Computed values

| compound | system | functional | remark | result |
|---|---|---|---|---|
| β-phase Si3N4(0001) with surface group densities of 6.0 nm⁻² (NH2) and 6.0 nm⁻² (NH) | reaction N-SiH(NMe2)2* + H → N-Si(NMe2)2* + H2 (hydrogen abstraction by a radical; following N-H* + SiH(NMe2)3 → N-SiH(NMe2)2* + HNMe2; the grafted Si is bonded to one NH of the surface), 1.50 nm² surface cell | ωB97M-V//r²SCAN+rVV10 | not checked against measurements | ΔE_rxn from the separated reactants to the separated products -0.33 eV; energy of the separated products relative to the separated reactants, at the best site found -0.38 eV; energy of the adsorbed products relative to the separated reactants, before desorption -0.38 eV; desorption energy E_des (gaseous product) 0.05 eV |
| the reaction Al(N(CH3)2)2(Me-amd)* → Al(N(CH3)2)2* + Me-amd* on Al-terminated θ-CuAl2(001) | Me-amd: N,N'-dimethylacetamidinate | r²SCAN+rVV10//rev-vdW-DF2 | this method puts whole depositions too far uphill | reaction energy relative to isolated adsorbed species, without coadsorbate interactions -0.03 eV |
| the reaction SiO* → O* + Si* on Mo(321) | - | RPBE//rev-vdW-DF2 | not checked against measurements | reaction energy relative to isolated adsorbed species, without coadsorbate interactions -0.41 eV |
| elementary step CH3O* + * → CH3* + O* on tetragonal MoSi2(112) with Si termination | - | r²SCAN+rVV10//rev-vdW-DF2 | not checked against measurements | reaction energy relative to isolated adsorbed species, without coadsorbate interactions -1.01 eV |
| the reaction cyclo[C(CH2CH3)(SiCl)CHCHCHCH]* → cyclo[C(CH2CH3)(Si)CHCHCHCH]* + Cl* on Ru/Si-terminated CsCl-type RuSi(110) | - | RPBE//rev-vdW-DF2 | not checked against measurements | reaction energy relative to isolated adsorbed species, without coadsorbate interactions 0.85 eV |
| OH-terminated amorphous Al2O3 (7.2 OH nm⁻²) | reaction W(CO)6 → W(CO)5* + CO at a full inhibitor layer of aniline (bound by aniline + OH* → C6H6N* + H2O; 4.5 per nm²), less one molecule per cell,, 1.11 nm² supercell | rev-vdW-DF2//r²SCAN+rVV10 | not checked against measurements; one patch of a glass that a learned potential made; the slab has a lower form | reaction energy to the adsorbed products, relative to the separated reactants 2.35 eV; ΔE_rxn (separated reactants → separated products) 2.43 eV |
| reaction Ti(CH3CH(CH3)O)3(NH2)* → Ti(CH3CH(CH3)O)3* + NH2* on N/Ti-terminated TiN(100) | - | rev-vdW-DF2 | this method puts whole depositions too far uphill | reaction energy relative to isolated adsorbed species, without coadsorbate interactions 1.58 eV |
| H transfer from N2H4* to hfac* to form Hhfac* and NH2NH* on the Ru(0001) surface | Hhfac: hexafluoroacetylacetone (enol), hfac: hexafluoroacetylacetonate | r²SCAN+rVV10//rev-vdW-DF2 | not checked against measurements | reaction energy relative to isolated adsorbed species, without coadsorbate interactions -0.26 eV |
| surface step CH3* + O* → CH2* + OH* on the (211) face of rhodium | - | optB88-vdW//rev-vdW-DF2 | not checked against measurements | reaction energy relative to isolated adsorbed species, without coadsorbate interactions -0.20 eV |
| amorphous HfO2 with 6.7 OH per nm² | reaction O-H* + HfCl4 → O-HfCl3* + HCl at a full inhibitor layer of butanethiol (bound by BuSH + OH* → C4H9S* + H2O; 3.3 per nm²), 1.19 nm² cell | optB88-vdW//r²SCAN+rVV10 | not checked against measurements; one patch of a glass that a learned potential made | ΔE_rxn (separated reactants → separated products) -0.69 eV |
| the reaction CH3C* → CH2C* + H* on Si-terminated Mo5Si3(110) | - | optB88-vdW//rev-vdW-DF2 | not checked against measurements | reaction energy relative to isolated adsorbed species, without coadsorbate interactions 0.05 eV |
| Ni(C2H5)Cl* → NiCl* + C2H5* on Ni(111) | - | rev-vdW-DF2 | this method puts whole depositions too far uphill | reaction energy relative to isolated adsorbed species, without coadsorbate interactions 0.32 eV |
| silanol-terminated SiO2(101) in the α-cristobalite structure, α_OH = 4.9 OH/nm² (single silanols only) | reaction O-H* + SiMe2(NMe2)2 → O-SiMe2(NMe2)* + HNMe2 (first ligand exchange), 1.63 nm² surface cell | rev-vdW-DF2//r²SCAN+rVV10 | not checked against measurements; the by-product is still bonded | energy of the adsorbed products relative to the separated reactants, before desorption -0.37 eV |
| reaction Al(iPr-amd)Cl* → AlCl* + iPr-amd* on Al/Co-terminated CoAl(110) | iPr-amd: N,N'-diisopropylacetamidinate | r²SCAN+rVV10//rev-vdW-DF2 | this method puts whole depositions too far uphill; the program warned about an electronic state; the slab's lower magnetic state isn't used | reaction energy relative to isolated adsorbed species, without coadsorbate interactions 0.19 eV |
| the reaction CH3O* → CH3* + O* on Cu(111) | - | optB88-vdW//rev-vdW-DF2 | not checked against measurements | reaction energy relative to isolated adsorbed species, without coadsorbate interactions 0.66 eV |
| hydroxylated monoclinic ZrO2(-111) with 4.5 bridging OH nm⁻² | reaction O-H* + Ru(dmbd)(CO)3 → O-Ru(CO)3(dmbd·H)* (Ru(dmbd)(CO)3 = tricarbonyl(2,3-dimethylbutadiene)ruthenium), 1.33 nm² supercell | r²SCAN+rVV10 | not checked against measurements | reaction energy before product desorption, relative to the separated reactants, with the surface annealed -0.50 eV |
| AlHI2(a) → AlI2(a) + H(a) on the Al-terminated (110) face of Al3Ti | - | RPBE//rev-vdW-DF2 | this method puts whole depositions too far uphill | reaction energy relative to isolated adsorbed species, without coadsorbate interactions 0.06 eV |
| reaction TiBr4* + Si* → TiBr3* + SiBr* on Si/Ti-terminated C54-TiSi2(131) (axes a < b < c) | - | r²SCAN+rVV10//rev-vdW-DF2 | this method puts whole depositions too far uphill | reaction energy relative to isolated adsorbed species, without coadsorbate interactions 0.68 eV |
| Si(111) with one H on each top Si atom | etch step (*Si)SiH3 → *SiH + SiH2(g) (SiH2 leaving), 1.15 nm² surface cell | r²SCAN+rVV10 | this method missed its lab check on desorption; a structure isn't fully relaxed | reaction energy to the separated products 2.99 eV |
| ScCl3* → ScCl2* + Cl* on Al/Sc-terminated Al3Sc(111) | - | r²SCAN+rVV10//rev-vdW-DF2 | this method puts whole depositions too far uphill | reaction energy relative to isolated adsorbed species, without coadsorbate interactions 0.67 eV |
| clean W(110) surface | reaction Mo(cht)(CO)3 → C10H7MoO3* + H* (by C-H scission; Mo(cht)(CO)3 = tricarbonyl(cycloheptatriene)molybdenum) at a full inhibitor layer of (dimethylamino)trimethylsilane (bound by SiMe3(NMe2) → SiC5H14N* + ½ H2; 2.0 per nm²), less one molecule per cell,, 1.48 nm² supercell | optB88-vdW//r²SCAN+rVV10 | not checked against measurements; other bonds change too | reaction energy to the adsorbed products, relative to the separated reactants -5.12 eV |
| SiH3SiH2SiH2* → SiH3SiH2* + SiH2* over Ni-terminated δ-Ni2Si (100) (b < a < c) | - | optB88-vdW//rev-vdW-DF2 | not checked against measurements; an adsorbate has partly split; a bond is so stretched that an adsorbate may be little more than its pieces | reaction energy relative to isolated adsorbed species, without coadsorbate interactions -0.20 eV |
| breakdown of CH3C already adsorbed on Al-terminated Al3Ta(110) into CH3* and adsorbed C | - | r²SCAN+rVV10//rev-vdW-DF2 | not checked against measurements | reaction energy relative to isolated adsorbed species, without coadsorbate interactions 0.91 eV |
| germanium (100) surface, 2×1 dimer reconstruction, with one hydrogen atom on each dimer atom | reaction Ge-H* + SnCl4 → Ge-SnCl3* + HCl, 1.28 nm² supercell | r²SCAN+rVV10 | not checked against measurements | ΔE_rxn (separated reactants → separated products) -0.54 eV |
| elementary step SiBr2Cl2* + * → SiBrCl2* + Br* on tetragonal WSi2(112) with Si termination | - | rev-vdW-DF2 | not checked against measurements | reaction energy relative to isolated adsorbed species, without coadsorbate interactions -1.62 eV |
| the reaction CH3C(CH2)CH2* → CH3C(CH)CH2* + H* on Al-terminated RuAl(100) | - | rev-vdW-DF2 | not checked against measurements | reaction energy relative to isolated adsorbed species, without coadsorbate interactions 0.72 eV |